Computed values

Crystal; Case; Theory; Remark; Transition-state energy relative to that on the clean surface, both referenced to the gas phase [eV]
N2H4* → NH2NH* + H* on EtCp-precovered Ru(0001) (1.9 EtCp/nm²); 1.59 nm² cell; rev-vdW-DF2; "this method missed its lab check on clean surfaces' barriers; the clean surface's cell may differ in width"; 0.57
step CH3OH* + F* → CH3O* + HF* on Mo(110) with a preadsorbed F coverage of 10.7 nm⁻²; 1.12 nm² cell; optB88-vdW//rev-vdW-DF2; "the same calculation in rev-vdW-DF2 missed its lab check on clean surfaces' barriers; the layer has a lower arrangement that the search missed"; -0.13
decomposition of adsorbed Rh(acac)3 to adsorbed Rh(acac)2 and adsorbed acetylacetonate on the rhodium (111) surface precovered with 5.1 oxygen atoms per square nanometer; 1.57 nm² cell, acac: acetylacetonate; r2SCAN+rVV10//rev-vdW-DF2; "the same calculation in rev-vdW-DF2 missed its lab check on clean surfaces' barriers; the energy of spin polarization is rev-vdW-DF2's; DFT didn't follow the whole path; the slab's lower magnetic state isn't used; the clean surface's value is doubtful"; 1.22